Within HSE06, Ag on Ga's site in ZnInGaO4 [R3m] (ordered model, neutral) (remark: its small supercell probably lowers the symmetry) is found to have a minimum principal value of the onsite force-constant tensor Φ$_{ii}$ of the silver atom of 13.8 eV/Å², an on-site force constant of Ag along the intermediate principal axis of 13.8 eV/Å² and a maximum principal value of the onsite force-constant tensor Φ$_{ii}$ of the silver atom of 33.3 eV/Å².
Within DD-PBE0 on HSE06 geometries, Ca on Hf's site next to a vacancy of O in monoclinic HfO2 [P21/c] (charge -1, spin 1/2, on the O site with 3 Hf at a mean 2.08 Å, about C1 symmetry, nucleus: O with 3 Hf at 2.06 to 2.11 Å, 2.11 Å from the atom with the most spin) is found to have a ¹⁷O Fermi contact term of -6.45 MHz, an axial component of the ¹⁷O hyperfine tensor, (A∥ − A$_{iso}$)/2 of -3.40 MHz and a net unpaired spin inside the atomic Voronoi polyhedron of 0.054 electrons.
An O atom (bonded to 1 In and 2 Ga; 3.47 Å from the defect) at interstitial H (charge -1; as a hydroxyl; nearest metals Ga at 2.4 Å, Ga at 2.6 Å, In at 2.7 Å, Ga at 2.9 Å and In at 2.9 Å) in amorphous In-Ga oxide (In:Ga = 1:2) was studied in HSE06 on r²SCAN geometries (remark: such values missed their lab check; a learned potential made the glass; metals trap two of the electrons, and in HSE06 such forms are almost never as stable as charge +1; includes a lasting rearrangement of the glass), where its C_Q(¹⁷O) equals 6.32 MHz.
Within LAK on r²SCAN geometries, an O atom (bonded to 3 Ga; 3.15 Å from the defect) at an O vacancy with one H 2.1 Å away (charge -1; as H on metal; the missing O was bonded to 2 In and 1 Ga; the metals nearest to the vacant site are Ga at 1.6 Å, In at 2.0 Å, In at 2.2 Å, In at 3.7 Å and Ga at 3.7 Å) in amorphous In-Ga-O with In:Ga = 1:1 (remark: such values missed their lab check; a learned potential made the glass; it may ionize in a larger cell; metals trap two of the electrons, and in HSE06 such forms are almost never as stable as charge +1) is found to have a C_Q(¹⁷O) of 5.34 MHz.